First-principles data

When a Zr atom (bonded to 1 H at 2.01 Å and 7 O at 2.08 to 2.48 Å; bonded to the added H; 4.9 Å into the amorphous ZrO2 from the interface) at interstitial H (charge -1; 5.2 Å into the amorphous ZrO2 from the interface) in a stack of non-crystalline ZrO2 layer over a non-crystalline Al2O3 underlayer is calculated with HSE06 ΔSCF (remark: atoms' shifts narrowly missed their lab check; one small model of the interface; includes a wider rearrangement of the stack), the core-level Zr 3d binding-energy shift (relative to the same atom without the defect) is -0.34 eV.
When a Ga atom (in C2H4Ga; bonded to 2 C, and to 2 O of the surface) of the adsorbed product of the step O-GaEt2* → O-Ga(CH2CH2)* + C2H6 (earlier: GaEt3 binds at O-H and loses Et as C2H6) on silanol-terminated SiO2 (α-cristobalite, (101) face) with 4.9 single ≡Si–OH sites per nm² (surface coverage 0.61 nm⁻²) is calculated with r2SCAN+rVV10 (remark: the product may have lower forms), the shortest bond length Ga-C is 1.90 Å, the longest bond length Ga-C is 1.97 Å, the shortest bond length Ga-O (to the surface) is 1.79 Å, the longest bond length Ga-O (to the surface) is 2.10 Å and the height above the adsorbate-free surface's top heavy atom is 0.9 Å.